Calculated properties

HSE06 ΔSCF on r2SCAN+rVV10 geometries gives a surface Hf atom (bonded to 4 O, and to O of the adsorbate; 0.8 Å below the adsorbate-free surface's top heavy atom) beside intact adsorbed CO on bare m-HfO2(001) surface (areal coverage of 0.95 per square nanometer) (remark: its lab check passed, but had no case like this; the surface is metastable, as it has a lower form; its calibration, in a metal, may not carry over; a bond of the surface opens; less sure for a transition metal in a compound) a Hf 4f7/2 binding energy (referenced to the vacuum level of the adsorbate-free surface, calibrated to one measured line) of 22.21 eV.
HSE06 ΔSCF on r2SCAN+rVV10 geometries gives a Hf atom (bonded to 4 O, and to 3 O of the surface) of intact adsorbed Hf(OEt)4 on am-Al2O3 with a surface OH concentration of 7.2 per nm² (areal coverage of 0.45 per square nanometer) (remark: its lab check passed, but had no case like this; one small patch, and a learned potential made the glass; the surface is metastable, as it has a lower form; its calibration, in a metal, may not carry over; a bond of the surface opens; less sure for a transition metal in a compound) a Hf 4f7/2 binding energy (referenced to the vacuum level of the adsorbate-free surface, calibrated to one measured line) of 21.02 eV.
r2SCAN ΔSCF on r2SCAN+rVV10 geometries gives a Hf atom (bonded to 4 Cl, and to 2 O of the surface) of intact adsorbed HfCl4 on a-SiO2 terminated by OSi(CH3)3 (2.1 nm⁻²) and OH (2.1 nm⁻²) (areal coverage of 0.69 per square nanometer) (remark: its lab check passed, but had no case like this; one small patch, and a learned potential made the glass; the surface is metastable, as it has a lower form; its calibration, in a metal, may not carry over; less sure for a transition metal in a compound) a Hf 4f7/2 binding energy (referenced to the vacuum level of the adsorbate-free surface, calibrated to one measured line) of 22.16 eV.